Calculated properties

## TiPo (P63/mmc)
LDA results
DOS near E$_{F}$ (about ±0.2 eV): 0.881 states/eV per atom
average electron speed at the Fermi level: 1.920 10⁵ m/s

## Pt3 V1 (I4/mmm, #139), keeping the VAg$_{3}$ lattice
GGA-PBEsol results
DOS near E$_{F}$ (about ±0.2 eV): 1.037 states/eV per atom
average electron speed at the Fermi level: 2.771 10⁵ m/s
spin polarization around the Fermi energy: 41.11 %
max. atomic spin moment m$_{s}$: 0.908 Bohr magnetons
magnetocrystalline anisotropy energy density (positive for an easy axis): -0.238 MJ/m³
element-resolved orbital moment for the most magnetic element: 0.057 Bohr magnetons
measured: unstrained Pt3 V1 (phase not stated): ordered moment 1 μB (for V, 1.7 K, atomically ordered)

## ScPt2Ge (Cmcm)
LDA results
DOS near E$_{F}$ (about ±0.2 eV): 0.289 states/eV per atom

## NiAs-type NbS (P63/mmc)
r²SCAN results
DOS near E$_{F}$ (about ±0.2 eV): 0.659 states/eV per atom
average electron speed at the Fermi level: 5.353 10⁵ m/s